Simulation summary

When monoclinic Ag2HgSiSe3S in Cm, #8 is calculated with r²SCAN+rVV10, the shear modulus is 11.1 GPa, the Young's modulus E is 30.9 GPa, the Poisson's ratio ν is 0.39, the mass density is 6.11 g/cm^3, the bulk modulus (K) is 45.0 GPa and the elastic anisotropy index Aᵁ is 1.1.

When ScHfAu4 in P4/mmm is calculated with r2SCAN meta-GGA, the shear modulus is 60.2 GPa, the Young's modulus E is 160 GPa, the Poisson's ratio ν is 0.33, the mass density is 15.3 g/cm^3, the bulk modulus (K) is 152 GPa and the elastic anisotropy index Aᵁ is 1.7.

When trigonal LiSrPuBr6 in P-31c, #163 is calculated with r²SCAN+rVV10, the heat of formation is -2.02 eV per atom.

We ran r2SCAN meta-GGA on orthorhombic Y3Pd3Ga8 in Immm, #71 and found that its N(EF) is 0.37 per eV per atom.

We ran r²SCAN+rVV10 on C7H5Cl3O in P21/c and found that its 3p orbital population per Cl atom (occupied states) is 5.1 and its VBM-referenced center of mass of the occupied Cl 3p partial DOS is -2.95 eV.

We ran r2SCAN meta-GGA on tetragonal SrMg4Sn3 in P4/mmm, #123 and found that its absorptive part of the interband relative permittivity at 3 eV is 26 and its absorptive part of the interband relative permittivity at 5 eV is 4.2.

We ran r2SCAN meta-GGA on tetragonal Co2MnGa in P4/mmm, #123 and found that its Re εr at 633 nm wavelength is 6.9 and its ε″(633 nm) is 19.

We ran r2SCAN meta-GGA on tetragonal RbAu3Tl4 in P4/mmm, #123 and found that its perceptual lightness L* is 77, its CIELAB a* is 4, its CIE b* is -3 and its chroma C* is 5.

We ran r2SCAN meta-GGA on orthorhombic Y2NiIrGa4 in Amm2, #38 and found that its Ni–Ga nearest-neighbor distance is 2.48 Å, its Ir–Ga nearest-neighbor distance is 2.57 Å, its Y–Ni nearest-neighbor distance is 2.88 Å and its Y–Ir nearest-neighbor distance is 2.90 Å.

We ran r²SCAN+rVV10 on orthorhombic Co2Te in Cmcm, #63 and found that its magnetic moment at the Te site is -0.05 μB.

We ran r2SCAN meta-GGA on Zr2CuGa3 in Fmmm and found that its EFG Vzz (Cu) is 0.52 ×10²¹ V/m², its asymmetry parameter η of the Cu EFG tensor is 0.37, its Cu NQCC (absolute value) is 2.77 MHz and its highest pure quadrupole resonance frequency of copper is 1.42 MHz.

We ran r²SCAN+rVV10 on orthorhombic K4Nb2S11 in Pca21, #29 and found that its nearest-neighbour S–S distance is 2.07 Å, its Nb–S nearest-neighbor distance is 2.23 Å and its K–S nearest-neighbor distance is 3.05 Å.